Calculated properties

Q: What does r2SCAN+rVV10 give for Ca$_2$SnS$_4$ (space group Ama2, orthorhombic)?
A: The volume per atom is 24.2 Å^3/atom.

Task: estimate the DFT-r2SCAN result for AuSn (space group Pnma).
Answer: number of electrons in occupied 5d states per Au atom 9.6, E$_F$-referenced center of mass of the occupied Au 5d partial DOS -4.96 eV, number of electrons in occupied 5s states per Sn atom 1.7, E$_F$-referenced center of mass of the occupied Sn 5s partial DOS -6.97 eV, number of electrons in occupied 5p states per Sn atom 2.5 and E$_F$-referenced center of mass of the occupied Sn 5p partial DOS -3.61 eV

Task: estimate the DFT-r2SCAN result for Ba$_2$Pd$_2$In$_3$ (space group C2/m, monoclinic).
Answer: absorption cross section per particle volume (C$_{abs}$/V) for a small sphere immersed in water, 400 to 700 nm 23 μm²/μm³ and absorption cross section per particle volume (C$_{abs}$/V) for a small sphere immersed in water, 700 to 1350 nm 6.9 μm²/μm³

Q: What does DFT-r2SCAN give for YCu9In2 (space group R-3m)?
A: The Im ε$_{inter}$ at ħω = 0.5 eV is 146, the Im ε$_{inter}$ at ħω = 0.75 eV is 74, the Im ε$_{inter}$ at ħω = 1 eV is 50, the Im ε$_{inter}$ at ħω = 1.25 eV is 32, the Im ε$_{inter}$ at ħω = 1.5 eV is 21 and the Im ε$_{inter}$ at ħω = 2 eV is 17.